Simulation summary

Q: What does r²SCAN + spin-orbit coupling give for Ti2Cr3Mn in R-3m?
A: The magnetocrystalline anisotropy energy per unit volume is -0.030 MJ/m³ and the MCA energy is -0.015 meV per magnetic atom.

Task: estimate the r²SCAN + spin-orbit coupling result for hexagonal Mn<sub>3</sub>Sc<sub>2</sub>Si in P6<sub>3</sub>/mmc.
Answer: magnetocrystalline anisotropy energy per unit volume 0.072 MJ/m³, MCA energy 0.014 meV per magnetic atom, anisotropy field 0.53 T, magnetic hardness parameter κ 0.89 and theoretical limit of the magnetic energy product (BH)_max 23 kJ/m³

Q: What does r²SCAN + spin-orbit coupling give for orthorhombic MnV<sub>2</sub>Ge in Ama2?
A: The magnetocrystalline anisotropy energy per unit volume is 0.065 MJ/m³ and the MCA energy is 0.010 meV per magnetic atom.

Task: estimate the r²SCAN + spin-orbit coupling result for monoclinic VRbP<sub>2</sub>O<sub>7</sub> in P2<sub>1</sub>/c.
Answer: magnetocrystalline anisotropy energy per unit volume 0.073 MJ/m³ and MCA energy 0.069 meV per magnetic atom

Q: What does r²SCAN + spin-orbit coupling give for hexagonal Pd<sub>3</sub>Fe in P6<sub>3</sub>/mmc?
A: The magnetocrystalline anisotropy energy per unit volume is 0.15 MJ/m³, the MCA energy is 0.055 meV per magnetic atom, the anisotropy field is 0.44 T, the magnetic hardness parameter κ is 0.50 and the theoretical limit of the magnetic energy product (BH)_max is 150 kJ/m³.

Task: estimate the r²SCAN + spin-orbit coupling result for orthorhombic ZnFeZr in Imma.
Answer: magnetocrystalline anisotropy energy per unit volume 0.20 MJ/m³, MCA energy 0.060 meV per magnetic atom, anisotropy field 1.5 T, magnetic hardness parameter κ 1.47 and theoretical limit of the magnetic energy product (BH)_max 24 kJ/m³

Q: What does r²SCAN + spin-orbit coupling give for tetragonal Au<sub>3</sub>V<sub>2</sub> in P4/nmm?
A: The magnetocrystalline anisotropy energy per unit volume is -1.52 MJ/m³ and the MCA energy is -0.39 meV per magnetic atom.

Task: estimate the r²SCAN + spin-orbit coupling result for La2MnSi in Amm2.
Answer: magnetocrystalline anisotropy energy per unit volume 0.11 MJ/m³ and MCA energy 0.077 meV per magnetic atom

Task: estimate the r²SCAN + spin-orbit coupling result for hexagonal Co<sub>3</sub>Ge in P6<sub>3</sub>/mmc.
Answer: magnetocrystalline anisotropy energy per unit volume -3.23 MJ/m³ and MCA energy -0.30 meV per magnetic atom

Task: estimate the r²SCAN + spin-orbit coupling result for monoclinic V<sub>2</sub>MnBaO<sub>8</sub> in C2/m.
Answer: magnetocrystalline anisotropy energy per unit volume 0.015 MJ/m³ and MCA energy 0.016 meV per magnetic atom

Q: What does r²SCAN + spin-orbit coupling give for Sr2MnPdO6 in R-3?
A: The magnetocrystalline anisotropy energy per unit volume is 0.051 MJ/m³ and the MCA energy is 0.037 meV per magnetic atom.

Task: estimate the r²SCAN + spin-orbit coupling result for rhombohedral ZrMn<sub>2</sub>CaO<sub>6</sub> in R3.
Answer: magnetocrystalline anisotropy energy per unit volume 0.031 MJ/m³ and MCA energy 0.011 meV per magnetic atom